Computed values

According to HSE, interstitial H near the interface of amorphous ZrO2 on amorphous Al2O3 (5.8 Å into the amorphous ZrO2 from interface 2, bonded to 1 O at charge +1, bonded to 2 Zr at charge -1) (remark: one site in one model; a metastable level; the H stays a proton, with its electrons on the stack's own atoms; this method missed its lab check) has a (0/-1) charge transition level above the VBM of amorphous ZrO2 of 3.41 eV, an Ec − E(0/-1), amorphous ZrO2 of 1.66 eV, a (0/-1) charge transition level above the VBM of amorphous Al2O3 of 3.03 eV and an Ec − E(0/-1), amorphous Al2O3 of 2.40 eV.